DFT results

When the band of the bend of OH bonded to Hf and Si (one mode per cell) at the reacting site before the step O-HfBr3* + H2O → O-HfBr2(OH)* + HBr (earlier: HfBr4 binds at O-H and loses Br as HBr) on α-cristobalite SiO2(101) with 4.9 single silanols per nm² (1.6 nm² cell) is calculated with r2SCAN+rVV10 (remark: such values missed their lab check in r2SCAN+rVV10), the harmonic frequency is 1151 cm^-1 and the harmonic frequency ω of the deuterated analog (D for H) is 873 cm^-1.
When the band of the umbrella of CH3 bonded to O (3 modes per cell) at the reacting site after the step Si-H* + Hf(OMe)4 → Si-Hf(OMe)3* + MeOH on hydrogen-terminated silicon (100)-(2×1) with one hydrogen atom at each end of every dimer (1.2 nm² supercell) is calculated with rev-vdW-DF2 (remark: the product may have lower forms), the intensity-weighted harmonic frequency ΣI_iω_i/ΣI_i is 1427 cm^-1.